Calculated properties

HSE06 (partly with r2SCAN force constants) + T-matrix and Boltzmann transport run on ZnInGaO₄ (R3m, No. 160), zinc monovacancy (V_Zn), ordered model, charge -2, no free-carrier scattering, averaged over directions (remark: the same calculation in r2SCAN missed its lab check on dopants that give free carriers; the defect's scattering is probably a little low; the real, disordered material conducts heat much less well; a lower structure may have been missed; this charge state may not be the stable one) finished: threshold defect concentration (lowering the lattice thermal conductivity at 300 K by 10%) = 2.6e+19 cm⁻³, threshold defect concentration (lowering the lattice thermal conductivity at 300 K by 50%) = 4.6e+20 cm⁻³
rev-vdW-DF2 run on clean Si(001)-(2×1) surface, band of the Si-C stretch of CH3 bonded to Si (mixed with the wag of SiH2 bonded to C and Ge; one mode per cell) at the reacting site after the step SiH3CH3(g) → SiH2CH3* + H* (at the two atoms of one dimer (bare Si and bare Ge)), 2.4 nm² cell (remark: not checked against measurements; the product may have lower forms) finished: infrared intensity (per cell, field normal to the surface) = 15 km/mol
transition-state theory on ωB97M(2)//PBE0-D3(BJ) run on gas-phase reaction TeH(NiPr2) → TeH(NHiPr) + propene (remark: not checked against measurements) finished: log10 of the high-pressure rate constant in s⁻¹ (200 °C) = -16.5, log10 of the high-pressure rate constant in s⁻¹ (300 °C) = -11.2, log10 of the high-pressure rate constant in s⁻¹ (400 °C) = -7.5
HSE06 run on 4H-SiC (P6₃mc, No. 186), nickel dopant on a silicon site (Ni_Si), 4H polytype, charge -1, spin 3/2, on the hexagonal site of Si, about C3v symmetry, nucleus: Ni with 4 C at 1.97 to 1.99 Å, part of the defect and with the most spin (remark: transition-metal guests' couplings missed their lab check; much of the isotropic part may be the PAW potential's error; the orbital term is left out, and may be large) finished: isotropic ⁶¹Ni hyperfine coupling a = 39.0 MHz
optB88-vdW//rev-vdW-DF2 run on CH(O)CHCHCHCH ring adsorbed on W(110) (remark: the same calculation in rev-vdW-DF2 missed its lab check) finished: formation energy (against H2O(g), CH4(g) and H2(g)) = 3.26 eV
r2SCAN+rVV10 run on clean (110) facet of Mo, reaction Ru(C6H6)(chd) → C12H13Ru* + H* (by C-H scission; Ru(C6H6)(chd) = (benzene)(1,3-cyclohexadiene)ruthenium), 1.12 nm² cell (remark: this method missed its lab check on barriers) finished: transition-state energy (relative to the separated reactants) = -3.71 eV
scalar-relativistic r2SCAN run on isolated neutral K–Se atom pair, lowest electronic state found finished: energy of the next electron configuration found above the lowest (0.7 Å apart) = 0.85 eV, energy of the next electron configuration found above the lowest (0.8 Å apart) = 0.59 eV, energy of the next electron configuration found above the lowest (1 Å apart) = 0.59 eV, energy of the next electron configuration found above the lowest (1.1 Å apart) = 0.34 eV, energy of the next electron configuration found above the lowest (1.2 Å apart) = 0.96 eV, energy of the next electron configuration found above the lowest (2.2 Å apart) = 0.83 eV
CCSD(T)//ωB97X-D3(BJ) run on gas-phase dissociative electron attachment e⁻ + tBuCHO → (CH3)3CCO⁻ + H, parent molecule: 2,2-dimethylpropanal (remark: not checked against measurements) finished: thermochemical threshold energy at 0 K = 3.27 eV
r2SCAN+rVV10 run on Mg-doped tetragonal (P42/nmc) Hf₀.₅Zr₀.₅O₂ with Mg on 3.12% of cation sites and compensating vacancies on 1.56% of O sites, clamped to the polar phase's (001) plane at -2% biaxial strain, in its own lowest orientation, one quasi-random Zr16Hf15MgO63 cell finished: volume per cation site = 32.92 Å³, mean in-plane stress (positive if tensile) = -3.3 GPa
r2SCAN+rVV10 run on Cu₂O(100) with a bridging OH density of 5.6 nm⁻², as a model of the native oxide on Cu, reaction O-H* + MoCl5 → O-MoCl4* + HCl at a full inhibitor layer of bis(dimethylamino)dimethylsilane (bound by SiMe2(NMe2)2 + H* → SiC4H12N* + C2H7N; 1.4 per nm²), less one molecule per cell,, 1.43 nm² cell finished: reacting H-Cl distance at the transition state = 1.52 Å, reacting Mo-O distance at the transition state = 1.97 Å, reacting O-H distance at the transition state = 1.24 Å, reacting Mo-Cl distance at the transition state = 3.66 Å
r2SCAN+rVV10 run on aluminum-doped Hf₀.₅Zr₀.₅O₂ in the polar Pca2_1 phase, Al on 6.25% of cation sites with compensating V_O on 1.56% of O sites, (001) film at -1% biaxial strain, one quasi-random Hf15Zr15Al2O63 cell, uniform polarization reversal with oxygen crossing the cation planes, through Pbcm finished: volume per cation site (at the transition state) = 32.25 Å³, computed band gap (at the transition state) = 3.75 eV
r2SCAN+rVV10 run on Co(0001) with adsorbed MoF₆ and no other surface species or termination layer, coverage 1.19 per nm², reacted: split into MoF5 (on Co) and F (on Co), 1 Mo-F bond opened (remark: this method missed its lab check; other products may be lower) finished: reactive adsorption energy from the gas (negative if exothermic) = -1.86 eV
PBE0-D3(BJ)//ωB97X-D3(BJ) run on gaseous Ti(SiMe3)Cl3, name: trichloro(trimethylsilyl)titanium (remark: not checked against measurements) finished: vertical ionization energy = 8.47 eV, adiabatic ionization energy (the cation is rearranged) = 6.80 eV, vertical electron affinity = 1.70 eV, adiabatic electron affinity = 2.30 eV, anion vertical detachment energy = 2.70 eV
LAK on r2SCAN geometries run on amorphous 3:1:1 indium-gallium-zinc oxide, O atom (bonded to 4 In; 3.08 Å from the defect) at an O vacancy holding one H (charge +1; as H on metal; the missing O was bonded to 2 In, 1 Ga and 1 Zn; nearest metals Ga at 1.9 Å, In at 2.4 Å, In at 2.5 Å, Zn at 2.6 Å and In at 3.4 Å) (remark: such values missed their lab check; a learned potential made the glass) finished: quadrupole coupling C_Q of ¹⁷O = -1.87 MHz
PBE0-D3(BJ)//ωB97X-D3(BJ) run on gas-phase dissociative electron attachment e⁻ + BMe2(OiPr) → BMe(OiPr)⁻ + CH3 (remark: not checked against measurements) finished: thermochemical threshold energy at 0 K = 4.21 eV
HSE06 run on near-interface Si dangling bond with three C back-bonds at nitrided SiO₂ on polar-face 4H-SiC, 0.7 Å into the 4H-SiC from interface 1, the Si face, (0001), of 4H-SiC against nitrided SiO2, total charge +1, reaction: Si-H → bare Si + H in a nearby bond (remark: one path at one site in one model; this method missed its lab check) finished: energy of the transition state relative to the neutral passivated site alone and a hole at the valence edge of 4H-SiC = 2.42 eV, energy of the final state relative to the neutral passivated site alone and a hole at the valence edge of 4H-SiC = 2.34 eV